[HSE06 on r2SCAN geometries] amorphous InGaZnO4, O atom (bonded to 1 In, 2 Ga and 1 Zn; to 1 In, 1 Ga and 1 Zn without the defect; 2.64 Å from the defect) at interstitial H (charge -1; as H on metal; nearest metals Ga at 1.5 Å, Zn at 2.3 Å, Ga at 2.5 Å, Ga at 2.9 Å and Zn at 3.0 Å) (remark: such values missed their lab check; a learned potential made the glass; the structure isn't a minimum in HSE06; usually not the lowest form at this charge): ¹⁷O quadrupole coupling constant (C_Q) = -1.03 MHz